r²SCAN predicts that an ordered alloy with Mg substituting for 1 of 16 Ge atoms in germanium (#227) (Ge15Mg (F-43m), uncharged cell, stretched in the [111] direction with all other strains free to relax) has a length of the most stretched Ge–Ge bond at 0% tensile strain of 2.493 angstrom, a length of the most stretched Ge–Ge bond at 1% tensile strain of 2.509 angstrom, a length of the most stretched Ge–Ge bond at 2.5% tensile strain of 2.533 angstrom, a length of the most stretched Ge–Ge bond at 5% tensile strain of 2.577 angstrom, a length of the most stretched Ge–Ge bond at 7.5% tensile strain of 2.631 angstrom and a length of the most stretched Ge–Ge bond at 10% tensile strain of 2.694 angstrom.